## Y2IrAl4Ge2 (space group I4/mmm, #139)
r2SCAN results
absorption of a small sphere in water (400 to 700 nm): 12 μm²/μm³
absorption of a small sphere in water (700 to 1350 nm): 5.8 μm²/μm³

## C10H8N2O4Zn (space group P-1)
r²SCAN+rVV10 results
electron mass (at 3° from b): 2.9 m_e
electron mass (normal to the ab plane): 9.0 m_e
electron mass (at 5° from a): 37 m_e

## Ti6AlSb2 (space group P-62m)
r2SCAN results
shear modulus: 57.0 GPa
Young's modulus: 147 GPa
Poisson ratio: 0.29
density: 5.61 g/cm³
hydrostatic bulk modulus: 113 GPa
universal anisotropy index: 0.30

## Tl4SeI2 (space group Pbam, #55)
r²SCAN+rVV10 results
nearest neighbours (Tl–Se): 3.03 Å
nearest neighbours (Tl–I): 3.42 Å